First-principles data

formula & system & method & remark & result \\
\hline
zinc telluride (ZnTe) & P$_\text{Zn}$ defect, charge +1, no free-carrier scattering, 1e20 defects/cm³ & PBEsol (partly with r²SCAN force constants) + T-matrix and Boltzmann transport & the same calculation in r2SCAN missed its lab check on dopants that give free carriers; the defect's scattering is probably a little low; from a small supercell, whose images affect the defect strongly & average inverse relaxation time for phonon-defect scattering at 0.5 THz 1.3 ns⁻¹; average inverse relaxation time for phonon-defect scattering at 1 THz 90 ns⁻¹; average inverse relaxation time for phonon-defect scattering at 1.5 THz 51 ns⁻¹; average inverse relaxation time for phonon-defect scattering at 2 THz 36 ns⁻¹ \\
adsorbed Hf(HBr)(NH$_{2}$)Br$_{2}$ on Hf/N-terminated HfN(100) & - & RPBE//rev-vdW-DF2 & the same calculation in rev-vdW-DF2 missed its lab check; a structure isn't fully relaxed; a bond is so stretched that an adsorbate may be little more than its pieces; some starts fell apart, so it may be short-lived & formation energy (reference phases: Hf(s), HBr(g), NH$_{3}$(g), H$_{2}$(g)) -4.91 eV \\